DFT results

Task: estimate the DFT (r2SCAN) result for a disordered solid solution of Pt₃In₀.₇₅Mn₀.₂₅ (space group Pm3̄m).
Answer: volume 15.9 Å³/atom

Q: What does r2SCAN+rVV10 with HSE06 band edges give for an iron atom occupying a gallium lattice site in monoclinic GaAlTe₃ (gallium aluminum telluride) (space group Cc)?
A: The zero phonon line (electron capture at charge 0) is 0.83 eV, the relaxation energy (electron capture at charge 0) is 0.14 eV, the mean phonon energy (electron capture at charge 0) is 25 meV, the lower bound on the Huang Rhys factor (electron capture at charge 0) is 5.5, the classical barrier to nonradiative capture (electron capture at charge 0) is 0.85 eV and the emission peak if radiative (electron capture at charge 0) is 0.69 eV.

Task: estimate the DFT (r2SCAN) result for the (001) surface plane of alpha-ruthenium tetraphosphide (P-terminated, with Ru beneath).
Answer: work function 5.09 eV

Task: estimate the DFT (r2SCAN) result for the (101) surface plane of monoclinic CsTa(PO₄)₂ (space group C2/m) (O-terminated, with O and 2 O beneath).
Answer: outer atoms move out from slab middle (O) -0.31 Å

Task: estimate the DFT (r2SCAN) result for the (111) surface plane of tetragonal RuIn₃ intermetallic (space group P4₂/mnm) (terminated by a half-occupied layer of In, with In beneath, from the bulk band edges).
Answer: ionization energy 4.27 eV

Task: estimate the r2SCAN+rVV10 with HSE06 band edges result for a hydrogen interstitial in tetragonal Cd₂GeSiAs₄ (space group I4̄) (in the growth limit that most favours this defect).
Answer: formation energy with Fermi level at valence band top (charge +1) 1.02 eV and formation energy with Fermi level at valence band top (charge -1) 2.43 eV

Task: estimate the DFT (r2SCAN) result for the (001) surface of Mg3Ta2O8 (space group C2/c) (ending in Mg over O).
Answer: outer atoms move out from slab middle (Mg) -1.03 Å

Q: What does DFT (r2SCAN) give for the neutral nitrogen vacancy in tetragonal Cr₃GeN (space group P4̄2₁m) (in the nitrogen-rich limit)?
A: The defect formation energy is 2.39 eV.

Task: estimate the DFT (r2SCAN) result for the (010) surface of AgInS2 (space group Pna21) (ending in AgInS2 over AgInS2, from the bulk band edges).
Answer: electron affinity 5.04 eV

Q: What does DFT (r2SCAN) give for the lanthanum–yttrium complex (La_Hf–Y_Hf) in monoclinic hafnium zirconate (space group Pc) (modeled as an ordered alloy) (remark: the host may rearrange around La_Hf–Y_Hf(+1); the host may rearrange around La_Hf(+1))?
A: The binding energy (positive if they attract) (La_Hf(+1) + Y_Hf(0) → La_Hf–Y_Hf(+1)) is 0.33 eV.

Q: What does hybrid DFT (HSE06) give for the (401̄) surface plane of monoclinic Ag₂ZrTe₃ (silver zirconium telluride) (space group C2/m) (Te-terminated, with a half-occupied layer of Ag and Te beneath, from the bulk band edges)?
A: The electron affinity is 4.25 eV.

Q: What does r2SCAN+rVV10 give for the (110) surface of AgHg2InS4 (space group I-42m) (ending in half a plane of Hg2S2 over AgInS2, from the bulk band edges)?
A: The ionization energy is 5.97 eV.

Task: estimate the r2SCAN with HSE06 band edges result for a manganese atom occupying an antimony lattice site in double perovskite Ba₂YSbO₆ (in the growth limit that most favours this defect).
Answer: formation energy with Fermi level at valence band top (charge -4) 16.43 eV

Q: What does r2SCAN+rVV10 with HSE06 band edges give for a bismuth self-interstitial in monoclinic BiSbTe₃ (space group P2/m) (in the growth limit that most favours this defect) (remark: further charges may be stable)?
A: The formation energy with Fermi level at valence band top (charge +3) is 0.73 eV, the formation energy with Fermi level at valence band top (charge +2) is 1.30 eV and the formation energy with Fermi level at valence band top (charge +1) is 1.76 eV.

Q: What does hybrid DFT (HSE06) give for a copper interstitial in rhombohedral magnesium carbodiimide (space group R3̄m)?
A: The transition level above valence band (+1/-1) is 3.79 eV and the transition level below conduction band (+1/-1) is 1.29 eV.

Q: What does DD-RSH-CAM give for a selenium self-interstitial in NaCl-type magnesium selenide?
A: The transition level above valence band (+2/+1) is 0.71 eV, the transition level below conduction band (+2/+1) is 2.38 eV, the transition level above valence band (+1/0) is 1.11 eV and the transition level below conduction band (+1/0) is 1.98 eV.